Calculated properties

| Compound | Space group | Case | Method | Computed minimum direct band gap [eV] |
|---|---|---|---|---|
| LaCsP4O12 | P2_1 | structure from r2SCAN relaxation | HLE17 | 3.92 |